HSE06 hybrid DFT run on α-quartz SiO2, Cu interstitial defect paired with a C substitutional on Si (Cu_i–C_Si), charge +2, spin 1/2, about C1 symmetry, nucleus: C with 3 O at 1.27 to 1.30 Å, part of the defect, 3.39 Å from the atom with the most spin finished: principal ¹³C hyperfine value (smallest in size) = -0.45 MHz, principal ¹³C hyperfine value (middle in size) = -0.60 MHz, principal ¹³C hyperfine value (largest in size) = 0.94 MHz, core-polarization part of the isotropic ¹³C hyperfine coupling = 0.01 MHz
HSE06 hybrid DFT run on 4H-SiC, Fe substitutional on Si (FeSi), 4H polytype, charge +1, spin 3/2, on the hexagonal site of Si, about C3v symmetry, nucleus: C with 3 Si at 1.89 to 1.91 Å and 1 Fe at 1.95 Å, 1.95 Å from the atom with the most spin, mean of 3 alike (remark: the ground state is unsure) finished: principal ¹³C hyperfine value (smallest in size) = -2.04 MHz, principal ¹³C hyperfine value (middle in size) = -5.13 MHz, principal ¹³C hyperfine value (largest in size) = -17.8 MHz, core-polarization part of the isotropic ¹³C hyperfine coupling = 6.23 MHz